Simulation summary

| Formula | Symmetry | Case | Method | Remark | Result |
|---|---|---|---|---|---|
| Pt2TiZrSi2 | Pmn21, No. 31 | - | PET-MAD-S 1.6+D3(BJ) (machine-learned potential) | - | lowest optical phonon frequency at Γ (imaginary shown as negative) 75.72 1/cm |
| Fe6Mn | C2/m, No. 12 | (100) surface plane, 13.1 Å thick film | BLYP | doubtful: it includes the strain energy of another functional's geometry | surface formation energy 2.10 J m-2 |
| IrPdSi2 | Pmn21 | (100) surface, 8.7 Å film | PET-OMat-S (machine-learned potential) | - | surface formation energy 1.67 J m-2 |
| ordered W0.5Mo0.5Se2 | P-6m2, No. 187 | - | PBE+D3(BJ) | - | lattice parameter a 3.280 Å; c 12.77 Å |
| LiGe | I41/amd, No. 141 | (001) surface plane, 22.9 Å thick film | PBE | - | calculated VBM–CBM gap 0.00 eV |
| MnPBr | Pca21 | - | PET-OMat-S (machine-learned potential) | not the ground state | atomic volume 16.7 Å³ per atom |
| β-NaFeO2-type magnesium silicon nitride | - | (010) surface plane, 13.0 Å thick film | PBE | - | valence band maximum below the vacuum level 5.46 eV |
| ordered Ta0.5Nb0.5Al3 | C2/m, No. 12 | - | r2SCAN | doubtful: it includes the strain energy of another functional's geometry | E_f -0.43 eV per atom |